At the HSE level, cubic Bi2Ge2O7 in #227 (+2.4% strain applied along the [001] axis) shows a computed min. direct gap of 4.295 eV, a hole eff. mass (directional harmonic avg.) of 2.385 m_0, an energy difference ΔE with respect to the unstrained lattice of 4.931 meV atom⁻¹ and an applied uniaxial stress (σ > 0 for tension) of 5.779 GPa.
At the r²SCAN level, orthorhombic ZrSnO3 in #38 shows a computed min. direct gap of 2.840 eV.